Calculated properties

At the r2SCAN+SOC level, V2W5C2N5 (space group P3m1) shows a DOS near E_F (about ±0.4 eV) of 0.317 states/eV per atom.

At the optB88-vdW level, the (100) surface of TiCo5 (space group Cmmm) (7.0 Å film) (remark: doubtful) shows a magnetic moment of 1.0 μB per atom.

At the r²SCAN level, MgLi2SiSe4 (space group I-42m) shows a CBM effective mass of 0.27 m₀.

According to EV93, Sc_Fe in FeSi2 (iron disilicide) (space group P4/mmm) (12.5% Sc) has a DOS near E_F (about ±0.4 eV) of 0.442 states/eV per atom, a spin polarization near the Fermi level of 20.40 %, a net spin magnetisation per cell of 2.92 μ_B and a largest local spin magnetic moment μ_spin of 0.527 μ_B.

According to rev-vdW-DF2, the (11-20) surface of K3LaBr6 (space group R-3) (12.4 Å film) has a calculated energy gap of 3.4 eV.

According to r²SCAN, RuCo2Cu (space group I-4m2) has a magnetic moment of 1.4 μB per atom.

At the GGA-PBEsol level, H_i^{0} in Sn3PS4F3 (space group R3) (33-atom cell) shows a calculated largest energy gap near the Fermi level of 1.565 eV and a calculated occupied-unoccupied gap of 0.000 eV.

At the HSE06 level, Si_Al in Sc4AlN3 (space group P6_3/mmc) (16.7% Si) shows a DOS near E_F (about ±0.4 eV) of 0.183 states/eV per atom.

At the GGA-PBEsol level, Pd_Ru^{0} in RuPt4Pd (space group P4/mmm) (54-atom cell) shows a DOS near E_F (about ±0.4 eV) of 1.328 states/eV per atom.

According to vdW-DF2, In_Zn in BaSr2Zn (space group C2/m) (1 in 8) (remark: doubtful: it includes the strain energy of another functional's geometry) has a ΔE_sub of -0.2 eV.

At the r²SCAN level, ScTiPd6 (space group P4/mmm) (remark: doubtful) shows a DOS near E_F (about ±0.4 eV) of 0.525 states/eV per atom.

At the rVV10 level, a 2D form of TaW2S3Se3 (space group Cm) (3 layers) shows a cleavage energy of 0.5 J m⁻².

At the GAM level, RaSr3S4 (space group Cmmm) shows an ε_∞ (isotropic average) of 4.284 and a directionally averaged long-wavelength refractive index of 2.070.

According to TASK, Cl_O (4-fold site) in MgCuVO4 (space group Cmcm) (1 in 16) has a net spin magnetisation per cell of 0.981 μ_B and a largest local spin magnetic moment μ_spin of 1.056 μ_B.

According to GAM, CdZn2Te3 (space group Cmc21) (remark: doubtful: it includes the strain energy of another functional's geometry) has a ΔH_f of -0.3 eV/atom.

According to r²SCAN, the (11-20) surface of ordered Sc0.5In0.5N (space group P3m1) (8.9 Å film) has a CBM depth below vacuum of 3.3 eV.

At the MACE-MPA-0 (machine-learned potential) level, HfTi3Zr4O4 (space group P3m1) shows a ΔH_f of -1.8 eV/atom.

According to mBEEF, IrIn2BiO8 (space group Cmmm) (remark: not the ground state) has a DOS near E_F (about ±0.4 eV) of 0.141 states/eV per atom, a spin polarization near the Fermi level of 35.85 % and a largest local spin magnetic moment μ_spin of 1.091 μ_B.

At the HSE06 level, the (010) surface of InGaTe3 (space group Cc) (6.4 Å film) shows a calculated energy gap of 1.4 eV.

At the r²SCAN level, La_i^{0} in La5Zn2Sn (space group I4/mcm) (32-atom cell, from the pure elements) shows an E_f of 1.0 eV.

At the GGA-PBEsol level, HfTi15Zn8N8 (space group P3m1) shows a DOS near E_F (about ±0.4 eV) of 0.537 states/eV per atom.

According to r²SCAN, Y substituting for Mo in MoO3-II (space group P21/m) (1 in 8) has a net spin magnetisation per cell of 3 μ_B and a largest local spin magnetic moment μ_spin of 1.556 μ_B.

At the GGA-PBEsol level, V_K^{0} (site 2 of 2) in K3InCl6 (space group R-3) (30-atom cell, from the pure elements) shows an E_f of 5.4 eV.

According to HSE06, V5RhPt4 (space group P4/mmm) (remark: doubtful: it includes the strain energy of another functional's geometry) has a ΔH_f of -0.6 eV/atom.

According to HSE06, the (110) surface of Ba2SrMg (space group P4mm) (9.0 Å film) has a DOS near E_F (about ±0.2 eV) of 1.120 states/eV per atom.

According to HSE06, the (110) surface of TiRh8 (space group I4/mmm) (5.7 Å film) has a WF of 4.6 eV.

At the TM level, the (001) surface of Ir8Al (space group I4/mmm) (7.7 Å film) (remark: doubtful: it includes the strain energy of another functional's geometry) shows a surface energy per unit area of 3.3 J m⁻².

According to LDA, Li_Ag in Mg2Sc3Ag (space group P4/mmm) (25% Li) has a DOS near E_F (about ±0.4 eV) of 1.162 states/eV per atom.

According to HISS, the (001) surface of Gd2Te3 (gadolinium(III) telluride) (space group Pnma) (11.6 Å film) has a CBM depth below vacuum of 4.2 eV.

At the HSE06 level, Zr substituting for Ti in TiCoAs (space group Pnma) (1 in 8) shows a DOS near E_F (about ±0.4 eV) of 0.251 states/eV per atom.

At the HISS level, a neutral Al-on-As antisite (next to 2 Al and 2 Ga) in Ga4AlP3As2 (space group Cm) (30-atom cell) (remark: doubtful: the moment doesn't fit the electron count, so bands are partly filled on this k-mesh) shows a calculated largest energy gap near the Fermi level of 0.580 eV, a calculated occupied-unoccupied gap of 0.000 eV, a net spin magnetisation per cell of 1 μ_B and a largest local spin magnetic moment μ_spin of 0.143 μ_B.

At the r2SCAN+SOC level, a neutral Ba vacancy (8-fold site) in Ba3CaMg2 (space group P4/mmm) (24-atom cell, from the pure elements) (remark: doubtful: it includes the strain energy of another functional's geometry) shows an E_f of 1.6 eV.